First-principles data

DFT-PBEsol gives Sr2CaIn3Bi6 (C2/m) a lowest q = 0 optical phonon frequency ν_opt (minus sign if imaginary) of 28.96 1/cm. DFT-PBEsol gives Ni8MoCr (P4/m) a lowest q = 0 optical phonon frequency ν_opt (minus sign if imaginary) of 160.2 1/cm. DFT-HSE06 predicts that Zn3Ni2Zr (P6/mmm) has a lowest q = 0 optical phonon frequency ν_opt (minus sign if imaginary) of 34.25 1/cm. DFT-PBEsol predicts that Ni2LaZnAs2 (P-3m1) has a lowest q = 0 optical phonon frequency ν_opt (minus sign if imaginary) of 94.63 1/cm, a phonon contribution to the basal-plane electrical resistivity at 300 K of 55.19 μΩ·cm, a ρ_ph(300 K) along c of 65.61 μΩ·cm, an electron-phonon coupling parameter of 0.599 and an electronic MFP λ_e (T = 300 K) of 3.471 nm. DFT-HSE06 predicts that Sn2La4Ca2AsN (I4/mmm) has a lowest q = 0 optical phonon frequency ν_opt (minus sign if imaginary) of -35.66 1/cm. DFT-r2SCAN gives In4AlP5 (R3m) a lowest q = 0 optical phonon frequency ν_opt (minus sign if imaginary) of 41.62 1/cm, a Tr(κ_L)/3 at 300 K of 33.04 W m⁻¹ K⁻¹, a phonon thermal conductivity perpendicular to the c-axis at 300 K of 37.61 W m⁻¹ K⁻¹ and an average κ_L at 300 K (isotopically pure) of 33.21 W m⁻¹ K⁻¹. DFT-r2SCAN predicts that D022 Mn3Ge (remark: not the ground state) has a lowest q = 0 optical phonon frequency ν_opt (minus sign if imaginary) of 209.0 1/cm. DFT-r2SCAN predicts that RhCuTe4 (P2/m) (+1.6% uniaxial strain along [100]) has a lowest q = 0 optical phonon frequency ν_opt (minus sign if imaginary) of 57.83 1/cm.